Computed values

Within HSE06 ΔSCF, an O atom (bonded to 1 H at 0.97 Å, 1 Zn at 2.21 Å and 2 In at 2.25 to 2.27 Å; bonded to the added H; 1.8 Å into the amorphous InGaZnO4 from the interface) at an O vacancy with added H (charge +2; spin moment 1 μB; 1.4 Å into the amorphous InGaZnO4 from the interface) in a stack of SiO2 on InGaZnO4 (both amorphous) (remark: atoms' shifts narrowly missed their lab check; one small model of the interface; the mean of any spin-split line; includes a wider rearrangement of the stack; atoms move off their sites; the passivant doesn't stay bonded at the defect) is found to have a core-level O 1s binding-energy shift (relative to the mean line inside the amorphous InGaZnO4 without the defect) of 2.27 eV.
The O atom (of those within 4 Å) whose 1s level changes most at an O vacancy (charge 0) in InGaZnO4 (amorphous, low density, 5.24 g/cm³) was studied in HSE06 ΔSCF on r2SCAN geometries (remark: not checked against measurements; a learned potential made the glass; some sites aren't minima in HSE06; some sites include a lasting rearrangement of the glass), where its core-level O 1s binding-energy shift (relative to its element's mean in the defect-free film, mean over 32 sites) equals 0.07 eV, its core-level O 1s binding-energy shift (relative to its element's mean in the defect-free film, lowest of 32 sites) equals -0.81 eV, its core-level O 1s binding-energy shift (relative to its element's mean in the defect-free film, highest of 32 sites) equals 0.95 eV, its scatter (1σ) of the core-level O 1s binding-energy shift (over 32 sites) equals 0.46 eV, its core-level O 1s binding-energy shift (relative to its element's mean in the defect-free film, mean over the 4 sites where it's bonded to 1 Ga and 2 Zn) equals 0.42 eV and its core-level O 1s binding-energy shift (relative to its element's mean in the defect-free film, mean over the 3 sites where it's bonded to 1 Ga and 3 Zn) equals 0.64 eV.
Within LAK ΔSCF on r2SCAN geometries, a hydroxyl's O at interstitial H (charge -1; with two electrons trapped on metals) in amorphous indium-zinc oxide (1:5 In:Zn) (remark: a learned potential made the glass; without the cell's charged background, about 0.2 eV higher per unit of positive charge; most sites may ionize in a larger cell; some sites include a lasting rearrangement of the glass; most sites are probably less stable than at charge +1) is found to have a core-level O 1s binding-energy shift (relative to its element's mean in the defect-free film, mean over 8 sites) of 1.12 eV, a core-level O 1s binding-energy shift (relative to its element's mean in the defect-free film, lowest of 8 sites) of 0.23 eV, a core-level O 1s binding-energy shift (relative to its element's mean in the defect-free film, highest of 8 sites) of 1.55 eV, a core-level O 1s binding-energy shift (relative to its element's mean in the defect-free film, mean over the 3 sites where it's bonded to 1 In and 2 Zn) of 1.32 eV and a core-level O 1s binding-energy shift (relative to its element's mean in the defect-free film, mean over the 3 sites where it's bonded to 3 Zn) of 1.09 eV.
Within r2SCAN ΔSCF, Al on Hf's site next to interstitial H in monoclinic HfO2 [P21/c] (charge -2, atom: O with 1 Al at 1.94 Å and 2 Hf at 2.01 to 2.06 Å, 1.9 Å from the defect) (remark: such values missed their lab check) is found to have a core-level O 1s binding-energy shift (relative to the same site in the perfect crystal) of -0.65 eV, a core-level O 1s binding-energy shift (relative to the mean over O's sites in the perfect crystal) of -0.90 eV, an initial-state part of the O 1s shift (relative to the same site in the perfect crystal) of -0.77 eV and a final-state (screening) part of the O 1s shift (relative to the same site in the perfect crystal) of 0.12 eV.
Within PBEsol ΔSCF on r2SCAN geometries, an O atom (bonded to 3 Hf at 2.15 to 2.20 Å and 1 Ru at 2.17 Å; 2.2 Å into the amorphous HfO2 from the electrode's outer plane) in a stack of amorphous HfO2 between Ru(0001) electrodes (remark: atoms' shifts narrowly missed their lab check; one small model of the interface; the stack has a lower, rebuilt form; the shift's zero is unsure by a few tenths of an eV) is found to have a core-level O 1s binding-energy shift (relative to the mean line 3 to 5.5 Å from the metal in the amorphous HfO2) of 0.03 eV, an initial-state part of the O 1s shift (relative to the mean line 3 to 5.5 Å from the metal in the amorphous HfO2) of 0.56 eV and a final-state (screening) part of the O 1s shift (relative to the mean line 3 to 5.5 Å from the metal in the amorphous HfO2) of -0.53 eV.
A nearest-neighbor H_{i}–V_{Ti} pair in anatase (TiO2) (charge -3, atom: O with 1 H at 0.99 Å and 2 Ti at 1.97 Å, 1.0 Å from the defect) was studied in HSE06 ΔSCF on r2SCAN geometries (remark: such values missed their lab check), where its core-level O 1s binding-energy shift (relative to the perfect crystal) equals 0.67 eV.
An O atom (neighbours Ga at 1.82 Å (which has 4 O), Zn at 1.93 Å (4 O), Zn at 1.97 Å (4 O); 3.84 Å from the defect) at an O vacancy holding one H (charge -1; as H on metal; the missing O was bonded to 2 In and 1 Ga; nearest metals Ga at 1.8 Å, In at 2.2 Å, In at 2.4 Å, Ga at 3.4 Å and Zn at 3.5 Å) in amorphous In-Ga-Zn oxide (In:Ga:Zn = 3:1:2) was studied in r2SCAN ΔSCF (remark: not checked against measurements; a learned potential made the glass; it may ionize in a larger cell; metals trap two of the electrons, and in HSE06 such forms are almost never as stable as charge +1; without the cell's charged background, about 0.2 eV higher per unit of positive charge), where its core-level O 1s binding-energy shift (relative to its element's mean in the defect-free film) equals -0.26 eV.
Within r2SCAN ΔSCF, the point defect V_{O} in ZrSiO4 [I4_1/amd] (charge +2, atom: O with 2 Si at 1.65 to 1.75 Å and 1 Zr at 2.33 Å, 4.2 Å from the defect) (remark: such values missed their lab check) is found to have a core-level O 1s binding-energy shift (relative to the perfect crystal) of 1.79 eV, an initial-state part of the O 1s shift (relative to the perfect crystal) of 1.53 eV and a final-state (screening) part of the O 1s shift (relative to the perfect crystal) of 0.26 eV.